{"formula": "lutetium oxysulfide", "sg": "P3̄m1, no. 164", "case": "at the lattice parameters of Sc₂O₂S", "xc": "r2SCAN", "mean nearest-neighbor separation [Å]": 2.232, "average of the 4 shortest interatomic distances from the Lu site [Å]": 2.141}
{"formula": "Ti4CAs2N", "sg": "P-3m1", "case": "on the lattice of Ti4CSb2N", "xc": "r2SCAN", "mean nearest-neighbor separation [Å]": 2.338, "average of the 12 shortest interatomic distances from the As site [Å]": 3.024}
{"formula": "Hf2PbSiO8", "sg": "Cmm2", "case": "on the lattice of Hf2SnSiO8", "xc": "r2SCAN", "mean nearest-neighbor separation [Å]": 1.899, "average of the 6 shortest interatomic distances from the Pb site [Å]": 2.132}
{"formula": "Ir₄PdAuZn₆", "sg": "I4/mmm, no. 139", "case": "+2% strain along [001], no Poisson relaxation", "xc": "r2SCAN", "mean nearest-neighbor separation [Å]": 2.615, "shortest center-to-vertex distance in the Au coordination polyhedron [Å]": 2.703, "maximum distance from Au to its first-shell neighbors [Å]": 3.068}
{"formula": "ZrAuAg₄", "sg": "P6/mmm, no. 191", "case": "at the lattice parameters of ZrAuZn₄", "xc": "r2SCAN", "mean nearest-neighbor separation [Å]": 2.619, "average of the 3 shortest interatomic distances from the Ag site [Å]": 2.479}
{"formula": "Ti₂TaNb₃", "sg": "P3m1, no. 156", "case": "at the lattice parameters of Ti₂TaW₃", "xc": "r2SCAN", "mean nearest-neighbor separation [Å]": 2.728, "first-shell ⟨d⟩ at the Nb site [Å]": 2.850}
{"formula": "Ga₂Al₂AsSb₃", "sg": "Cm, no. 8", "case": "at the lattice parameters of Ga₂Al₂PSb₃", "xc": "r2SCAN", "mean nearest-neighbor separation [Å]": 2.544, "average of the 4 shortest interatomic distances from the As site [Å]": 2.484}
{"formula": "zinc-blende ZnS", "case": "-3% biaxial strain parallel to (111), zero out-of-plane strain", "xc": "r2SCAN", "mean nearest-neighbor separation [Å]": 2.284, "shortest center-to-vertex distance in the S coordination polyhedron [Å]": 2.284, "maximum distance from S to its first-shell neighbors [Å]": 2.294}
{"formula": "BaBi₂S₄", "sg": "Cmcm, no. 63", "case": "at the lattice parameters of SrBi₂S₄", "xc": "HSE06", "mean nearest-neighbor separation [Å]": 2.771, "average of the 6 shortest interatomic distances from the Ba site [Å]": 3.121}
{"formula": "MgCd", "sg": "P4/mmm, no. 123", "case": "at the lattice parameters of PdCd", "xc": "r2SCAN", "mean nearest-neighbor separation [Å]": 2.823, "average of the 12 shortest interatomic distances from the Mg site [Å]": 2.894}
{"formula": "wurtzite-stannite Cu₂CdSiSe₄", "case": "[100]–[001] shear strain: +2.25%", "xc": "HSE06", "mean nearest-neighbor separation [Å]": 2.370, "shortest center-to-vertex distance in the Cu coordination polyhedron [Å]": 2.426, "maximum distance from Cu to its first-shell neighbors [Å]": 2.475}
{"formula": "Ti₆Si₂P", "sg": "P6̄2m, no. 189", "case": "at the lattice parameters of Ti₆Ga₂P", "xc": "r2SCAN", "mean nearest-neighbor separation [Å]": 2.588, "average of the 9 shortest interatomic distances from the Si site [Å]": 2.691}
{"formula": "titanium dioxide", "sg": "Pca2₁, no. 29", "case": "at the lattice parameters of HfO₂", "xc": "r2SCAN", "remark": "doubtful: two programs disagree under PBEsol", "mean nearest-neighbor separation [Å]": 1.871, "average of the 7 shortest interatomic distances from the Ti site [Å]": 2.148}
{"formula": "In₅Ga₂P₃As₄", "sg": "R3m, no. 160", "case": "at the lattice parameters of In₅Ga₂P₃Sb₄", "xc": "r2SCAN", "mean nearest-neighbor separation [Å]": 2.644, "average of the 4 shortest interatomic distances from the As site [Å]": 2.694}
{"formula": "kesterite Ag₂ZnGeS₄", "case": "at the lattice parameters of Ag₂ZnSiS₄", "xc": "r2SCAN", "mean nearest-neighbor separation [Å]": 2.306, "average of the 4 shortest interatomic distances from the Ge site [Å]": 2.218}
{"formula": "AlB2-type niobium diboride", "sg": "P6/mmm, no. 191", "case": "[112̄0]–[0001] shear strain: +3.6%", "xc": "r2SCAN", "mean nearest-neighbor separation [Å]": 1.996, "shortest center-to-vertex distance in the Nb coordination polyhedron [Å]": 2.405, "maximum distance from Nb to its first-shell neighbors [Å]": 2.481}